First-principles data

- Pt3Pb2Te2 (Pmmn, orthorhombic): r2SCAN+rVV10 density 12.22 g/cm^3, energy above the lowest-energy combination of other phases 51 meV/atom, E_coh 4.54 eV per atom, density of states at the Fermi energy 0.25 per eV per atom
- ScCo3C (Pm-3m, cubic): r2SCAN density 6.90 g/cm^3, energy above the lowest-energy combination of other phases 84 meV/atom, E_coh 5.34 eV per atom, density of states at the Fermi energy 0.45 per eV per atom
- Zr3Te (I-4, tetragonal): r2SCAN density 7.25 g/cm^3, energy above the lowest-energy combination of other phases -20 meV/atom, E_coh 5.40 eV per atom, density of states at the Fermi energy 0.70 per eV per atom
- DyAuIn (P-62m): PBEsol density 11.93 g/cm^3, energy above the lowest-energy combination of other phases -62 meV/atom, density of states at the Fermi energy 0.36 per eV per atom